Computed values

h-BN in P6₃/mmc, +2% uniaxial strain parallel to [11̄00] / rev-vdW-DF2 / electron effective mass: 0.52 m_e
ScLuO₃ (scandium lutetium oxide) in P3m1, ε_biax = +3.6% in the (0001) plane / DFT (PBE) / cell parameter a: 3.610 Å / c lattice constant: 5.483 Å / theoretical density: 7.191 g/cm3 / average nearest-neighbor distance: 2.175 Å / min. Sc–1NN distance: 2.061 Å / distance from Sc to its farthest first-shell neighbor: 2.123 Å
Ti-Ir-Co-Al compound Ti₂IrCo₂Al in Amm2 / PET-OMat-S (machine-learned potential) / volume per atom: 14 Å³ per atom
Pt2Al in P63/mmc / DFT (r2SCAN) / electronic density of states near the Fermi level (within about 0.2 eV): 0.293 states/eV per atom